1. Mo<sub>2</sub>SSe<sub>3</sub> [P3m1], biaxially strained by -0.75% in the (0001) plane: DFT-LDA computed widest gap near the Fermi level 0.620 eV, computed gap between filled and empty levels 0.620 eV
2. HfSi [P63/mmc], (10-10) surface, 13.0 Å film: DFT (PBE) work function 4.48 eV
3. TaIrCo<sub>2</sub> [P4/mmm], neutral iridium-site vacancy (V<sub>Ir</sub>), 32-atom supercell: DFT (PBEsol) mean outward shift of the defect site's first shell of neighbours -0.032 Å, largest shift of a host atom 0.090 Å
4. SnSi<sub>2</sub>Ge<sub>3</sub>(11-20) surface [P3m1], 8.1 Å slab, dangling bonds saturated with H: WC electron affinity 3.27 eV